Q: What does r2SCAN give for Be2Ni4Si in I4/mmm?
A: The bulk modulus is 206 GPa.

Q: What does Boltzmann equation in PET-MAD, on a structure that the potential relaxed and DFT didn't give for WO2 (tungsten dioxide) in P2_12_12_1 (temperature: 300, grain: 50)?
A: The mean lattice thermal conductivity at 300 K by the Boltzmann equation in a learned potential is 18.04 W/(m K), the lattice thermal conductivity in its best direction at 300 K by the Boltzmann equation in a learned potential is 19.18 W/(m K), the lattice thermal conductivity in its worst direction at 300 K by the Boltzmann equation in a learned potential is 16.30 W/(m K), the ratio of the best direction's lattice thermal conductivity to the worst's at 300 K by the Boltzmann equation in a learned potential is 1.18, the mean lattice thermal conductivity with one isotope of each element at 300 K by the Boltzmann equation in a learned potential is 18.17 W/(m K) and the mean width of the phonons, as a share of their frequency, at 300 K by the Boltzmann equation in a learned potential is 0.55 %.

Q: What does strained cells' levels (r2SCAN, without spin-orbit coupling) give for AlHg2CuTe4 in I-42m (temperature: 600, bands: hse06, carriers: holes, doping: 19)?
A: The holes' deformation potential is 2.3 eV.

Q: What does r2SCANh give for Li3MgGeP3 in Cc?
A: The magnetic moment is 0.0 μB per atom.

Q: What does r2SCAN+D4 give for W2Si3As3S4(11-25) in P-6 (remark: may be polar)?
A: The surface energy is 1.0 J/m².

Q: What does r2SCAN+rVV10 give for PdNiP4 in P-1?
A: The bulk modulus is 124 GPa.

Task: estimate the HSE06 result for LiSr3Y3Sn5O18 in P21/m.
Answer: density 6.30 g/cm³ and energy above competing phases 118 meV/atom

Q: What does Boltzmann equation in r2SCAN+U give for HgHfV2O8 in I-4 (temperature: 300)?
A: The mean lattice thermal conductivity in r2SCAN+U at 300 K is 2.99 W/(m K), the lattice thermal conductivity in its worst direction at 300 K by the Boltzmann equation in r2SCAN+U is 2.38 W/(m K), the ratio of the best direction's lattice thermal conductivity to the worst's at 300 K by the Boltzmann equation in r2SCAN+U is 1.39, the mean width of the phonons, as a share of their frequency, in r2SCAN+U at 300 K is 3.0 % and the share of the lattice thermal conductivity that is tunnelling between modes at 300 K by the Boltzmann equation in r2SCAN+U is 17.60 %.